We ran DFT-PBEsol on cubic CaYCuGa [F-43m] and found that its cell volume per atom is 22 Å^3/atom.

When monoclinic Sr2Ca2Cd2P2BiSb [Cm] is calculated with DFT (r2SCAN), the frequency of the lowest Γ-point optical mode (negative values denote imaginary frequencies) is 41.87 1/cm.

We ran DFT (LDA) on rhombohedral NaRhSe2 [R-3m] and found that its frequency of the lowest Γ-point optical mode (negative values denote imaginary frequencies) is 118.9 1/cm.

We ran vdW-DF2 on HfWS2Te2 [P-6m2] and found that its elastic stiffness coefficient c44 is 5.25 GPa and its Poisson's ratio (Voigt–Reuss–Hill average) is 0.285.

When hexagonal Nb4WCN4 [P-6m2] is calculated with rev-vdW-DF2, the cell volume per atom is 11 Å^3/atom.

We ran EAM (force field) on TiCu3 [Pm-3m] and found that its cell volume per atom is 13 Å^3/atom.

We ran mBEEF on Hf3Ge3N8 [R-3m] and found that its orientationally averaged effective hole mass (harmonic average) is 0.697 m_0 and its energy relative to the composition-weighted average of Ge3N4 and Hf3N4 in their Fd-3m forms is 173.6 meV per atom.

We ran HSE12 on TiO [P-62m] and found that its density of states within about 0.2 eV of the Fermi energy is 0.047 states/eV per atom.

We ran DFT (r2SCAN) on rhombohedral Sn3Si2 [R-3m] and found that its cell parameter a is 4.329 Å, its length of lattice vector c is 53.12 Å, its density is 4.766 g/cc and its average distance from each atom to its closest neighbor is 2.561 Å.

When trigonal Pt3Cd2Cu [P-3m1] (lattice fixed to that of Pt3Ag2Cu) is calculated with DFT (r2SCAN), the density of states within about 0.2 eV of the Fermi energy is 0.481 states/eV per atom.

When tetragonal LaRu2Ga2 [I4/mmm] is calculated with PBEsol+DMFT, the largest long-lived d-shell local moment in the paramagnetic state is 0.137 Bohr magnetons, the max. instantaneous d moment is 1.479 Bohr magnetons and the quasiparticle mass renormalization is 1.161.

We ran r2SCAN+SOC on tetragonal Ti2Ru3Al [P4/mmm] (+1.2% (001) biaxial strain) and found that its elastic strain energy is 5.755 meV per atom and its mean in-plane stress (negative in compression) is 5.380 GPa.

We ran PET-OMAD-S (machine-learned potential) on tetragonal SrVNO2 [P4mm] (lattice fixed to that of SrNbNO2) and found that its maximum zone-centre vibrational frequency of the computational cell is 1004 1/cm.

We ran DFT-PBEsol on AuSbSn [P4/nmm] (remark: without LO-TO splitting) and found that its maximum zone-center phonon frequency (no LO-TO splitting) is 127 1/cm.

We ran r2SCAN+SOC on trigonal LaLu2NO2 [P-3m1] and found that its density of states within about 0.2 eV of the Fermi energy is 0.128 states/eV per atom.

When orthorhombic HfVB2 [Amm2] is calculated with WC, the density of states within about 0.2 eV of the Fermi energy is 0.430 states/eV per atom and the average vF is 3.902 10⁵ m/s.